First-principles data

Formula & Symmetry & Method & Result \\
\hline
Er5Ni2Te2 & Cmcm & r2SCAN & CIELAB lightness L* 70; color coordinate a* -3; CIELAB b* 4; C*$_{ab}$ 5 \\
monoclinic Li$_2$Fe$_3$(P$_2$O$_7$)$_2$ & No. 14 & r²SCAN+U & occupation n_3d per Fe atom 6.2; occupied Fe 3d band center relative to the valence band maximum -3.27 eV; occupation n_3p per P atom 1.1; occupied P 3p band center relative to the valence band maximum -7.13 eV; occupation n_2p per O atom 5.1; occupied O 2p band center relative to the valence band maximum -4.79 eV \\
rhombohedral TlCd$_2$PaO$_6$ & No. 146 & r2SCAN & first-neighbor distance r(Pa–O) 2.17 Å; first-neighbor distance r(Cd–O) 2.23 Å; first-neighbor distance r(Tl–O) 2.23 Å \\
cubic Y$_2$Fe$_2$O$_7$ & No. 227 & HSE06 & theoretical energy gap 0.00 eV \\